First-principles data

crystal; theory; result
lone Pt ad-atom on W(211); DFT-PBEsol; "shortest interatomic distance to W at the top of the lowest hopping barrier 2.59 Å; adatom height at the transition state of the easiest hop, relative to the clean surface's outermost atom 1.32 Å; q_Bader(TS), lowest-barrier hop -0.78 e; magnitude of the adatom's Hirshfeld spin moment at the transition state of the lowest-barrier hop 0.00 Bohr magnetons"
a single Pt adatom on bare WC(0001), ending in W; r2SCAN+rVV10; "shortest interatomic distance to W at the equilibrium adsorption site (lowest in energy) 2.56 Å; adsorption height at the most stable site, measured from the clean surface's topmost atom 1.92 Å; q_Bader at the most stable adsorption site -0.77 e; absolute Hirshfeld spin moment of the adatom at its most stable site 0.00 Bohr magnetons"